Computed values

With r2SCAN meta-GGA, we obtain for La2NbO5 in #12 a density of 6.01 g/cm³, an energy above competing phases of 44 meV/atom and a states at Fermi level of 0.12 per eV per atom.
With r2SCAN meta-GGA, we obtain for SrSiF6·2H2O in C2/m a density of 3.13 g/cm³, an energy above competing phases of 38 meV/atom and a cohesive energy of 4.48 eV/atom. In the lab, SrSiF6(H2O)2 (monoclinic, P21/c) shows a density of 2.99 g/cm³ (290.65 K).
Calculations on titanium digermanide in #63 with r2SCAN meta-GGA yield a density of 6.65 g/cm³, a cohesive energy of 4.55 eV/atom and a states at Fermi level of 0.261 per eV per atom. In experiments on TiGe2 (TiSi2 type, Fddd), the density is 6.69 g/cm³ (X-ray).
Calculations on BrO6Si3 in #12 with r2SCAN meta-GGA yield a density of 2.19 g/cm³, an energy above competing phases of 28 meV/atom and a cohesive energy of 5.93 eV/atom.
With r²SCAN+U, we obtain for Ir3O20Ru2Si2Ti3 in #35 a density of 7.22 g/cm³ and a states at Fermi level of 0.162 per eV per atom.
With r2SCAN meta-GGA, we obtain for Cs3N2Pr in #2 a density of 2.62 g/cm³, an energy above competing phases of 99 meV/atom and a states at Fermi level of 0.50 per eV per atom.
Calculations on Cu5MnO4 in #14 with r²SCAN+U yield a density of 6.00 g/cm³ and an energy above competing phases of 56 meV/atom.
Calculations on IrLi2Se5Te in #2 with HSE06 hybrid DFT yield a density of 6.03 g/cm³.